Mo3Si [Pm-3n, No. 223], argon trapped by the silicon vacancy | DFT-r2SCAN (remark: not checked against measurements; the small cell strains the interstitial, raising its energy) | log10 of the vacancies per host atom needed to trap half of the Ar (100 °C): -92.6 | log10 of the vacancies per host atom needed to trap half of the Ar (400 °C): -51.9 | log10 of the vacancies per host atom needed to trap half of the Ar (800 °C): -33.1
RuO2 [P4_2/mnm, No. 136], argon trapped by the ruthenium vacancy | DFT-r2SCAN (remark: not checked against measurements; run without spin, though r2SCAN would give the crystal moments; the small cell strains the interstitial, raising its energy) | log10 of the vacancies per host atom needed to trap half of the Ar (100 °C): -68.0 | log10 of the vacancies per host atom needed to trap half of the Ar (400 °C): -37.7 | log10 of the vacancies per host atom needed to trap half of the Ar (800 °C): -23.6
CoSi2 [Fm-3m], Ar trapped at a vacancy of Co | PBEsol on rescaled r2SCAN geometries (remark: not checked against measurements) | log10 of the vacancies per host atom needed to trap half of the Ar (100 °C): -18.9 | log10 of the vacancies per host atom needed to trap half of the Ar (400 °C): -10.3 | log10 of the vacancies per host atom needed to trap half of the Ar (800 °C): -6.3
RhSi [Pnma, No. 62], argon trapped by the silicon vacancy | DFT-r2SCAN (remark: not checked against measurements; the small cell strains the interstitial, raising its energy) | log10 of the vacancies per host atom needed to trap half of the Ar (100 °C): -64.8 | log10 of the vacancies per host atom needed to trap half of the Ar (400 °C): -36.1 | log10 of the vacancies per host atom needed to trap half of the Ar (800 °C): -22.7